With DFT (PBEsol), we obtain for Mg2Pt3Fe (space group P4/mmm, No. 123) (remark: without LO-TO splitting) a maximum zone-center phonon frequency (no LO-TO splitting) of 333 cm-1. Calculations on HfAg3NaTe4 (space group P-43m, No. 215) with DFT (PBEsol) (remark: without LO-TO splitting) yield a maximum zone-center phonon frequency (no LO-TO splitting) of 206 cm-1.